First-principles data

- Th2RuSi3 in Imm2: r²SCAN calculated density 8.73 g/cm^3, energy relative to the most stable decomposition products 51 meV atom⁻¹, atomisation energy per atom 6.17 eV atom⁻¹, D(E_F) 0.45 per eV per atom
- KPdO2(NO3) in P3, no. 143: r2SCAN+rVV10 calculated density 3.68 g/cm^3, energy relative to the most stable decomposition products 45 meV atom⁻¹, atomisation energy per atom 3.89 eV atom⁻¹, D(E_F) 0.22 per eV per atom
- Fe2Cr2O3F6 in R-3c, no. 167: r2SCAN+U calculated density 4.00 g/cm^3
- BaMg2P2 in P-3m1, no. 164: r²SCAN calculated density 3.28 g/cm^3, energy relative to the most stable decomposition products -116 meV atom⁻¹, atomisation energy per atom 3.58 eV atom⁻¹